Computed values

The S(O)-Mg(Hf) associate in monoclinic hafnium oxide (charge 0, on the O site with 3 Hf at 2.04 to 2.14 Å, atom: S with 1 O at 1.70 Å, 3 Hf at 2.50 to 2.65 Å and 1 Mg at 2.66 Å, part of the defect) was studied in r²SCAN ΔSCF (remark: such values missed their lab check, which had only other elements), where its S 2p BE shift referenced to the sulfur-on-oxygen defect with charge 0 equals 2.51 eV, its initial-state S 2p binding-energy shift with respect to the S_O defect with charge 0 equals 2.43 eV and its final-state contribution to the S 2p core-level shift relative to S on the O site in charge state 0 equals 0.08 eV.

Within r²SCAN+rVV10, a surface Sn atom (bonded to 6 O, and to Zn of the adsorbate; 2.1 Å below the adsorbate-free surface's top heavy atom) beside the adsorbed product of the step O-H* + O-ZnEt* → (O)2Zn* + C2H6 (earlier: ZnEt2 binds at O-H and loses Et as C2H6) on hydroxylated rutile SnO2(110) (OH_t 4.7 nm⁻², OH_br 4.7 nm⁻²) (adsorbed at an areal density of 0.78/nm²) (remark: the product may have lower forms) is found to have a shortest Sn-O bond distance of 2.03 Å, a longest Sn–O bond of 2.19 Å and a Sn–Zn bond length to the adsorbate of 2.73 Å.

Within harmonic transition-state theory on optB88-vdW//rev-vdW-DF2, the loss of one H atom from adsorbed C2H5 to the Hf/N-terminated HfN(100) surface, leaving CH3CH* and H* (remark: the same calculation in rev-vdW-DF2 missed its lab check on barriers) is found to have a base-10 logarithm of the forward reaction rate constant in s⁻¹ at 200 °C of -0.7, a base-10 logarithm of the forward reaction rate constant in s⁻¹ at 300 °C of 1.7, a base-10 logarithm of the forward reaction rate constant in s⁻¹ at 400 °C of 3.4 and a 300 °C reverse rate constant per site at unit coverages, log10(k/s⁻¹) of 7.0.

Within RPBE + harmonic transition-state theory on rescaled r²SCAN geometries and vibrations, an additional F atom in a-TaN (average over structural realizations, tunnelling omitted) (remark: not checked against measurements; a most stable site has a host atom moved to another place, and a lower one may have been missed; an unconverged hop may be higher; leaves out a cell with no converged saddle; for H in metallic glasses such barriers are mostly above the measured ones; a learned potential made the glass; may be off by several orders of magnitude) is found to have a decimal logarithm of diffusivity D in m²·s⁻¹ at T = 25 °C of -56.2, a decimal logarithm of diffusivity D in m²·s⁻¹ at T = 100 °C of -46.3 and a decimal logarithm of diffusivity D in m²·s⁻¹ at T = 400 °C of -28.7.

Vanadium incorporated on the Si sublattice in sinoite (disilicon dinitride oxide) (charge 0, spin 1/2, about C1 symmetry, nucleus: Si with 1 O at 1.62 Å and 3 N at 1.71 to 1.73 Å, 3.07 Å from the atom with the most spin) was studied in r²SCAN on HSE06 geometries, where its local spin population from Voronoi analysis equals 0.003 electrons.

Within DD-r²SCAN, the Si(B)-Si(B) associate in cubic boron arsenide (ground-state structure at each charge state q) (remark: not checked against measurements) is found to have an Ω_rel at q = 0 of 25.9 Å3, a lower bound over defect orientations of the formation energy change per unit tensile biaxial strain in the (001) plane, defect charge 0 of -401 meV/%, a (dE_f/dε_∥)_max over orientations, (001) biaxial strain, tension positive, q = 0 of -281 meV/%, a strain derivative of the defect formation energy for uniaxial stress along [110] (tensile strain positive), charge state 0, minimum over defect orientations of -198 meV/% and a maximum ∂E_form/∂ε over orientations, uniaxial tension along [110] with lateral relaxation, charge state 0 of -78 meV/%.

An O atom (bonded to 3 Ga; 3.13 Å from the defect) at an O vacancy (charge 0; the missing O was bonded to 1 In, 2 Ga and 1 Zn; nearest metals In at 1.6 Å, Ga at 1.7 Å, Ga at 2.3 Å, Zn at 2.8 Å and Ga at 3.4 Å) in amorphous In-Ga-Zn oxide (In:Ga:Zn = 2:3:1) was studied in LAK on r²SCAN geometries (remark: such values missed their lab check; a learned potential made the glass), where its oxygen-17 quadrupolar coupling C_Q equals 5.85 MHz.

Within LAK on r²SCAN geometries, an O atom (bonded to 2 In and 2 Ga; to 1 In and 2 Ga without the defect; 3.15 Å from the defect) at an O vacancy holding two H (charge 0; as two H on metals; the missing O was bonded to 2 In and 1 Ga; nearest metals Ga at 1.7 Å, In at 2.2 Å, In at 2.2 Å, In at 3.6 Å and Ga at 3.7 Å) in amorphous indium-gallium oxide (1:1 In:Ga) (remark: such values missed their lab check; a learned potential made the glass) is found to have an oxygen-17 quadrupolar coupling C_Q of 3.43 MHz.

the aqueous cleavage of the Si-O bond of Si(OH)3-OAl(OH)3⁻ (a cluster model of a silicate of Al) by F⁻ (3 extra explicit H2O, [etchant] = 1 M, associative pathway) was studied in LC-ωPBE-D3(BJ)/SMD//B3LYP-D4 (remark: this method missed its lab check; the change with temperature is unreliable; continuum solvation is poor at so high a charge; the metal has fewer neighbors than in many solids, so may react far more easily than its film; the metal may hold too few waters; forms with a further bridge, which can be much lower, were left out), where its per-bond log10 TST rate (rate in s⁻¹) for 1 M etchant at T = 80 °C equals -4.2.

Within RPBE//rev-vdW-DF2, the reaction SiI* + H* → HI* + Si* on Si-terminated TaSi2(10-12) precovered with 7.9 Si per nm² (1.53 nm² cell) (remark: not checked against measurements; the surface itself rearranges) is found to have a reaction energy relative to isolated adsorbed species, without coadsorbate interactions of 1.18 eV.

An Au(Ta) center in ferroelectric lithium tantalate (space group R3c) was studied in r²SCAN (remark: the spin is unsure), where its unpaired-spin count for q = +3 equals 3, its unpaired-spin count for q = +2 equals 2, its unpaired-spin count for q = +1 equals 1, its unpaired-spin count for q = 0 equals 0.0, its unpaired-spin count for q = -1 equals 1 and its unpaired-spin count for q = -3 equals 1.

SiHMe3 adsorbed on GaN(0001), with OH on three in four of the top Ga atoms and H2O on the rest (coverage 0.95 × 10¹⁴ cm⁻², molecular state) was studied in r²SCAN+rVV10 (remark: not checked against measurements; the slab has an unscreened polarization field; the surface is metastable, as it has a lower form), where its adsorption energy, defined as E(adsorbate/surface) − E(surface) − E(free adsorbate) equals -0.36 eV.

one molybdenum adatom on a 1×1 commensurate rhodium overlayer two atomic layers thick on Cu(111) was studied in r²SCAN+rVV10 (remark: the adatom is metastable, as it's lower once it enters or rearranges the surface; the adatom is partly embedded, or the surface buckles under it; probably depends on the cell's size; the slab's magnetism may be an artefact; the added element's arrangement is assumed), where its energy change on swapping places with a surface atom equals -0.565 eV.

An In atom (bonded to 6 O at 2.07 to 2.52 Å) in amorphous In-Ga-Zn oxide (In:Ga:Zn = 1:1:2) (defect-free, quenched sample 8) was studied in LAK on r²SCAN geometries (remark: such values missed their lab check, which had only other elements; a learned potential made the glass), where its ¹¹⁵In quadrupole coupling C_Q (eQV_zz/h) equals 336 MHz.

Cd on Ga's site in β-Ga2O3 (space group C2/m) (charge +1, spin 1, on the Ga site with 6 O at a mean 2.00 Å, about Cs symmetry, nucleus: O with 2 Ga at 1.88 to 2.01 Å and 1 Cd at 2.17 Å, with the most spin, mean of 2 alike) was studied in HSE, where its a_iso(¹⁷O) equals -16.2 MHz, its anisotropic ¹⁷O hyperfine coupling constant b (A∥ = a + 2b) equals -40.1 MHz, its ¹⁷O CQ equals -9.15 MHz, its quadrupole asymmetry parameter equals 0.81, its local spin population from Voronoi analysis equals 0.502 electrons and its site-projected net spin of s character (PAW sphere) equals 0.008 electrons.

A Be(Ni) center in nickel disilicide (NiSi2) (space group Fm-3m) was studied in r²SCAN, where its Be Bader charge equals 1.53 e, its μ(Be) equals 0 μ_B, its trace of the relaxation volume tensor equals 1.4 Å3 and its shortest beryllium-silicon distance equals 2.33 Å.